Computed values

TaScPtO6 (space group No. 102), at 600 K / DFT-r2SCAN / κL along a 6.9 W/m·K / lattice thermal conductivity along the b axis 6.9 W/m·K / κL along c 7.0 W/m·K
Ga2GeTe (space group No. 122), at 300 K / r²SCAN+rVV10 / phonon thermal conductivity (κph) 11 W/m·K / κL (isotopically pure) 11 W/m·K / lattice thermal conductivity at a crystallite size of 100 nm 5.2 W/m·K / thermal diffusivity of the lattice 7.0 mm²/s / isochoric volumetric heat capacity 1.50 MJ/(m³ K) / heat-capacity-weighted anharmonic phonon linewidth as a percentage of frequency 0.90
Al2BiSbO8 (space group No. 65), at 600 K / DFT-r2SCAN / κL along a 12 W/m·K / lattice thermal conductivity along the b axis 8.5 W/m·K / κL along c 12 W/m·K
Lu2GeO5 (space group No. 14), at 600 K / DFT-r2SCAN / phonon thermal conductivity (κph) 1.8 W/m·K / κL (isotopically pure) 1.8 W/m·K / lattice thermal conductivity at a crystallite size of 100 nm 1.5 W/m·K / thermal diffusivity of the lattice 0.61 mm²/s / isochoric volumetric heat capacity 2.99 MJ/(m³ K) / heat-capacity-weighted anharmonic phonon linewidth as a percentage of frequency 5.2